Computed values

We ran transition-state theory on ωB97M-V//r²SCAN+rVV10 on the reaction O-H* + SiHCl3 → O-SiHCl2* + HCl on amorphous SiO2 surface bearing 4.1 OH groups per nm² (surface cell area 1.45 nm², p = 10 Pa) (remark: r2SCAN+rVV10 missed its lab check on sticking probabilities; one patch of a glass that a learned potential made; the adsorbed and transition states count from slightly different forms of the surface; the reference surface relaxed to a lower form; the slab has a lower form) and found that its log10 of the site-normalized net reaction rate in s⁻¹ at 150 °C, with competing channels neglected is -4.1, its log10 of the site-normalized net reaction rate in s⁻¹ at 250 °C, with competing channels neglected is -3.6, its log10 of the site-normalized net reaction rate in s⁻¹ at 350 °C, with competing channels neglected is -3.3 and its log10 of the site-normalized net reaction rate in s⁻¹ at 450 °C, with competing channels neglected is -3.0. We ran transition-state theory on ωB97M-V//r²SCAN+rVV10 on the reaction O-H* + AlMe2(OiPr) → O-AlMe2* + iPrOH (AlMe2(OiPr) = isopropoxodimethylaluminium) at a full inhibitor layer of acetic acid (bound by AcOH + OH* → C2H3O2* + H2O; 5.4 per nm²) on amorphous Al2O3 surface bearing 7.2 OH groups per nm² (surface cell area 1.11 nm², p = 10 Pa) (remark: not checked against measurements; one patch of a glass that a learned potential made; the reference layer relaxed to a lower form; the slab has a lower form; with estimated vibrations) and found that its log10 of the site-normalized net reaction rate in s⁻¹ at 150 °C, with competing channels neglected is -14.4, its log10 of the site-normalized net reaction rate in s⁻¹ at 250 °C, with competing channels neglected is -12.7 and its log10 of the site-normalized net reaction rate in s⁻¹ at 350 °C, with competing channels neglected is -11.5. When the reaction Hf(NMe2)4 → C8H23HfN4* + H* (by C-H scission; Hf(NMe2)4 = tetrakis(dimethylamido)hafnium) at a full inhibitor layer of butylamine (bound by BuNH2 → C4H10N* + ½ H2; 6.1 per nm²) on clean Cu(111) surface (surface cell area 1.48 nm², p = 10 Pa) is calculated with transition-state theory on rev-vdW-DF2//r²SCAN+rVV10 (remark: not checked against measurements; a surface atom is drawn up, over an unknown barrier; from a constrained structure, not a true saddle; the final products' energy is unknown; with estimated vibrations), the log10 of the site-normalized net reaction rate in s⁻¹ at 150 °C, with competing channels neglected is -54.4, the log10 of the site-normalized net reaction rate in s⁻¹ at 250 °C, with competing channels neglected is -45.1 and the log10 of the site-normalized net reaction rate in s⁻¹ at 350 °C, with competing channels neglected is -38.7. When the reaction MoO2Cl2 → MoO2Cl* + Cl* at a full inhibitor layer of 3-hexyne (bound by hexyne + H* → C6H11*; 2.5 per nm²) on amorphous HfO2 surface bearing 6.7 OH groups per nm² (surface cell area 1.19 nm², p = 10 Pa) is calculated with transition-state theory on r²SCAN+rVV10 (remark: not checked against measurements; from a constrained structure, not a true saddle; one patch of a glass that a learned potential made; the product can fall back, so it assumes a further step that takes 1 s; the true top may be higher; with estimated vibrations), the log10 of the site-normalized net reaction rate in s⁻¹ at 250 °C, with competing channels neglected is -6.0, the log10 of the site-normalized net reaction rate in s⁻¹ at 400 °C, with competing channels neglected is -7.8 and the log10 of the site-normalized net reaction rate in s⁻¹ at 550 °C, with competing channels neglected is -8.8.